rh-In₂O₃ (0001), 7.4-Å-thick slab; PBE+D3(BJ); surface energy: 1.3 J/m²
cubic AlP (110), 5.8-Å-thick slab; PBEsol; surface energy: 1.1 J/m²
trigonal YOF (0001), 12.5-Å-thick slab; PBEsol; surface energy: 1.1 J/m²
Hf₆C₅ (110) in C2/m, 14.1-Å-thick slab; PBE; surface energy: 2.7 J/m²